{"formula": "the aqueous cleavage of the Si-N bond of Si(NH2)2(OH)-NHSiH3 (a cluster model of silicon nitride) by F⁻", "case": "3 further explicit waters, etchant at 1 mol/L, associative path", "xc": "ωB97M-V/SMD//B3LYP-D4", "remark": "this method missed its lab check", "ΔG(separated reactants → product complex) at 25 °C [kJ/mol]": 13.5}
{"formula": "aqueous cleavage of the Hf-O bond of Hf(OH)3-OY(OH)2(H2O) (a cluster model of doped or mixed HfO2) by acid hydrolysis with H3O⁺", "case": "3 additional explicit water molecules, 1 M etchant, hydrolysis", "xc": "ωB97M-V/SMD//B3LYP-D4", "remark": "this method missed its lab check; a structure keeps a stray imaginary mode; includes the metal's uptake of water; the metal may hold too few waters; forms with a further bridge, which can be much lower, were left out", "ΔG(separated reactants → product complex) at 25 °C [kJ/mol]": -129.3}